## PtIrTi₂Si₄ (Pm, No. 6)
DFT (PBE) results
remark: doubtful: it includes the strain energy of another functional's geometry
E_form: -0.55 eV/atom

## Zr₂W₃N₅ (R3̄m, No. 166)
DFT (PBEsol) results
remark: doubtful: it includes the strain energy of another functional's geometry
E_form: -1.02 eV/atom

## Ga₂InYN₄ (Pmmm, No. 47)
PET-MAD-S 1.6 (machine-learned potential) results
E_form: -0.42 eV/atom

## alpha-ThSi2-type calcium disilicide
DFT (PBEsol) results
E_form: -0.42 eV/atom
experiment: CaSi2 (C12, R-3m): formation enthalpy -151 kJ/mol (298 K)

## Ti6GaAs (P-6m2)
DFT-LDA results
remark: doubtful: it includes the strain energy of another functional's geometry
E_form: -0.47 eV/atom

## CuMgPBr (P4/mmm, No. 123)
PET-OMat-S (machine-learned potential) results
E_form: -0.26 eV/atom

## ordered Mg₀.₅Cd₀.₅Te (P3m1, No. 156)
optB88-vdW results
remark: doubtful: it includes the strain energy of another functional's geometry
E_form: -0.66 eV/atom

## Pb₃Si₄C₃Ge₄ (R3m, No. 160)
rVV10 results
E_form: 0.49 eV/atom